Simulation summary

wurtzite ZnSe (P63mc) by HSE06 => calculated band gap 2.52 eV [experiment: band gap = 2.8 eV (wurtzite)]